DFT-PBEsol run on Co4NiGe [P-6m2] finished: calculated E_gap = 0.0 eV
GFN1-xTB (tight binding) run on HfTi3O8 [C2/m], +2.25% shear strain between [100] and [010] finished: calculated E_gap = 1.4 eV